LDA gives trigonal TaV5SiC3 (#156) a density of states within about 0.2 eV of the Fermi energy of 0.799 states/eV per atom, a spin polarization ratio near the Fermi energy of -3.74 % and a highest spin magnetic moment among all atomic sites of 0.158 μB.

r²SCAN predicts that cubic PtRhV4 (#216) has a lattice parameter a of 6.844 Å, a mass density of 10.39 g/cm^3, a nearest-neighbor distance averaged over all atoms of 2.554 Å, a minimum distance from Rh to its nearest neighbors of 2.837 Å and a d_max from Rh to its first coordination shell of 2.964 Å.

SevenNet-0 (machine-learned potential) predicts that orthorhombic Co4Ir2MoW (#38) has a K0 of 267 GPa.

LDA gives tetragonal Cu2NF (#141) a density of states within about 0.2 eV of the Fermi energy of 0.796 states/eV per atom.